| Formula | System | Method | Remark | Molecular adsorption energy (negative if bound) [eV] |
|---|---|---|---|---|
| amorphous HfO₂ with 6.7×10¹⁴ OH/cm² | HfCl4 adsorbed on a full inhibitor layer of pyrrole (bound by pyrrole + OH* → C4H4N* + H2O; 3.3 per nm²), less one molecule per cell,, cell footprint 1.19 nm² | HSE06-D3(BJ)//r²SCAN+rVV10 | not checked against measurements; includes a rearrangement of the surface; one patch of a glass that a learned potential made | -2.49 |
| bare TiN(100) | phenylphosphonic acid adsorbed, 1.16 nm² cell | rev-vdW-DF2//r²SCAN+rVV10 | not checked against measurements | -1.68 |
| a-Si₃N₄ surface bearing 4.3 NH₂ groups and 4.3 NH groups per nm² | benzaldehyde adsorbed, cell footprint 1.16 nm² | ωB97M-V//r²SCAN+rVV10 | not checked against measurements; one patch of a glass that a learned potential made; the slab has a lower form | -0.85 |
| amorphous SiO₂ with 4.1×10¹⁴ OH/cm² | MoCl5 adsorbed on a full inhibitor layer of (3-aminopropyl)triethoxysilane (bound by APTES + H* → SiC7H18NO2* + C2H6O; 1.4 per nm²), less one molecule per cell,, cell footprint 1.45 nm² | optB88-vdW//r²SCAN+rVV10 | not checked against measurements; one patch of a glass that a learned potential made; the slab has a lower form | -1.52 |
| bare Ru(0001) surface | dichlorobis(cyclopentadienyl)hafnium adsorbed on a full inhibitor layer of aniline (bound by aniline → C6H6N* + ½ H2; 1.9 per nm²), cell footprint 1.57 nm² | rev-vdW-DF2//r²SCAN+rVV10 | not checked against measurements | -0.82 |
| bare W(110) surface | bis(ethylbenzene)molybdenum adsorbed on a full inhibitor layer of butanethiol (bound by BuSH → C4H9* + S* + ½ H2; 2.7 per nm²), less one molecule per cell,, cell footprint 1.48 nm² | rev-vdW-DF2//r²SCAN+rVV10 | not checked against measurements; a structure isn't fully relaxed | -1.07 |
| bare Cu(111) surface | HfCl4 adsorbed on a full inhibitor layer of 2,2,6,6-tetramethyl-3,5-heptanedione (enol) (bound by Hthd → C11H19O2* + ½ H2; 1.3 per nm²), cell footprint 1.48 nm² | rev-vdW-DF2//r²SCAN+rVV10 | not checked against measurements; the inhibitors move aside, over an unknown barrier | -0.48 |